- Mo3S4SeTe (space group Cm, no. 8), phosphorus on the sulfur site (site 1 of 4), 1 in every 20 substituted: MACE-MPA-0 (machine-learned potential) (remark: doubtful: it includes the strain energy of another functional's geometry) substitution energy E_sub 1.46 eV
- O3-type NaCrS2 (space group R-3m), Br substituting for S, 1 in 14: r²SCAN+rVV10 (remark: doubtful: it includes the strain energy of another functional's geometry) substitution energy E_sub 0.81 eV
- B4N3As (space group Pmm2, no. 25), zinc on the boron site (next to 3 N), 1 in every 16 substituted: r2SCAN meta-GGA substitution energy E_sub 1.91 eV
- ordered Hf0.75Ti0.25O2 (space group Fmm2, no. 42), tantalum on the hafnium site (4-fold site), 1 in every 6 substituted: DFT (PBE) (remark: doubtful: it includes the strain energy of another functional's geometry) substitution energy E_sub 2.66 eV
- SnGeSiN4 (space group Pm, no. 6), bismuth on the tin site (site 1 of 2), 1 in every 4 substituted: MACE-MPA-0 (machine-learned potential) substitution energy E_sub 2.25 eV
- Ag5Pb2O6 (space group P-31m), Sn substituting for Pb, 1 in 4: DFT (PBE) substitution energy E_sub -1.93 eV
- La4Bi3 (space group I-43d, no. 220), yttrium on the lanthanum site, 1 in every 16 substituted: DFT-LDA substitution energy E_sub 0.24 eV
- B11 ZrAg, palladium on the silver site, 1 in every 16 substituted: DFT (PBEsol) substitution energy E_sub -1.02 eV
- ZrPtS2Se2 (space group P3m1, no. 156), chlorine on the sulfur site (next to 3 Zr), 1 in every 8 substituted: PET-MAD-S 1.6 (machine-learned potential) (remark: doubtful: it includes the strain energy of another functional's geometry) substitution energy E_sub -0.36 eV
- Li4TiO4 (space group Cmcm), Sc substituting for Ti, 1 in 4: DFT (PBE) substitution energy E_sub 2.87 eV
- Hg3Zn3S5Se (space group P3m1), In substituting for Zn (site 3 of 3), 1 in 9: TPSS (remark: doubtful: it includes the strain energy of another functional's geometry) substitution energy E_sub 0.93 eV
- La3Sn4 (space group P21/m), Ga substituting for Sn (next to 7 La and 2 Sn), 1 in 16: DFT (PBE) substitution energy E_sub 0.48 eV
- tetragonal WO3 (space group P4/nmm, no. 129), tantalum on the tungsten site, -1% (001) epitaxial strain, dopant fraction 1/8: DFT (PBEsol) substitution energy E_sub -0.41 eV
- hausmannite (Mn3O4), copper on the manganese site (site 1 of 2), 1 in every 12 substituted: DFT (PBE) (remark: not the ground state) substitution energy E_sub 1.45 eV
- ZrSnO4 (space group P-3m1, no. 164), phosphorus on the oxygen site (next to 3 Sn), 1 in every 16 substituted: PBE+D3(BJ) substitution energy E_sub 4.63 eV
- ordered SnS1.5Te0.5 (space group P3m1, no. 156), bismuth on the tellurium site, 1 in every 4 substituted: r²SCAN+rVV10 (remark: doubtful: it includes the strain energy of another functional's geometry) substitution energy E_sub 0.20 eV
- GeSiS4 (space group I-4), Cl substituting for S, 1 in 20: PET-OMat-S (machine-learned potential) substitution energy E_sub 0.04 eV
- Al4TeSeS2 (space group P3m1), P substituting for S (site 1 of 2), 1 in 8: PBE+D3(BJ) substitution energy E_sub 1.93 eV
- LiO4Br, sulfur on the bromine site in a sheet, 1 in every 4 substituted: DFT (PBEsol) (remark: doubtful) substitution energy E_sub -6.15 eV
- V3CN2 (space group P-3m1, no. 164), boron on the carbon site, 1 in every 4 substituted: DFT (PBE) substitution energy E_sub 0.31 eV
- Al4C3 (space group C2/m), Zn substituting for Al (site 1 of 2), under +1.2% of biaxial strain in the (11-20) plane, 1 in 16: r2SCAN meta-GGA (remark: doubtful: it includes the strain energy of another functional's geometry) substitution energy E_sub 2.80 eV
- MgZnW2O8 (space group P2), V substituting for W (site 1 of 2), 1 in 8: optB88-vdW (remark: doubtful: it includes the strain energy of another functional's geometry) substitution energy E_sub 1.72 eV
- HfSnS3Se (space group P3m1), As substituting for S (site 2 of 3), 1 in 12: r²SCAN+D3(BJ) (remark: doubtful) substitution energy E_sub 2.89 eV
- MoSeTe (space group P63mc), Sb substituting for Se, under +1% of biaxial strain in the (0001) plane, 1 in 8: PBE+D3(BJ) substitution energy E_sub 1.64 eV